First-principles data

amidinate ligand transfer to the Rh(111) surface (AlH(Me-amd)* → AlH* + Me-amd*), Me-amd: N,N'-dimethylacetamidinate by harmonic transition-state theory on rev-vdW-DF2 (remark: this method missed its lab check on barriers; DFT didn't follow the whole path) -> log10 of the forward rate constant in s⁻¹ (200 °C) 2.6, log10 of the forward rate constant in s⁻¹ (300 °C) 4.0, log10 of the forward rate constant in s⁻¹ (400 °C) 5.0, log10 of the backward rate constant in s⁻¹ (300 °C, per site at unit coverages) 11.4
surface reaction between N(CH3)2* and NH3* giving HN(CH3)2* and NH2* on molybdenum (321) by harmonic transition-state theory on rev-vdW-DF2 (remark: this method missed its lab check on barriers) -> log10 of the forward rate constant in s⁻¹ (200 °C, per site at unit coverages) 3.7, log10 of the forward rate constant in s⁻¹ (300 °C, per site at unit coverages) 5.1, log10 of the forward rate constant in s⁻¹ (400 °C, per site at unit coverages) 6.1, log10 of the backward rate constant in s⁻¹ (300 °C, per site at unit coverages) 5.0
reaction Ru(EtCp)(dmpd)* → Ru(CH3C(CH)CHC(CH2)CH3)(EtCp)* + H* on Ru(0001) precovered with 1.3 (EtCp) per nm², 1.59 nm² cell, dmpd: 2,4-dimethylpentadienyl by harmonic transition-state theory on optB88-vdW//rev-vdW-DF2 (remark: the same calculation in rev-vdW-DF2 missed its lab check on clean surfaces' barriers; the barrier may be too high, as the path starts above the reactants' lowest state; may be too fast, as any rise to the separated fragments isn't counted) -> log10 of the forward rate constant in s⁻¹ (200 °C) 5.2, log10 of the forward rate constant in s⁻¹ (300 °C) 6.4, log10 of the forward rate constant in s⁻¹ (400 °C) 7.3
dissociation of adsorbed AlH2 into adsorbed AlH and H on Cu(111) by harmonic transition-state theory on rev-vdW-DF2 (remark: this method missed its lab check on barriers) -> log10 of the forward rate constant in s⁻¹ (200 °C) 12.7, log10 of the forward rate constant in s⁻¹ (300 °C) 12.8, log10 of the forward rate constant in s⁻¹ (400 °C) 12.8, log10 of the backward rate constant in s⁻¹ (300 °C, per site at unit coverages) 11.4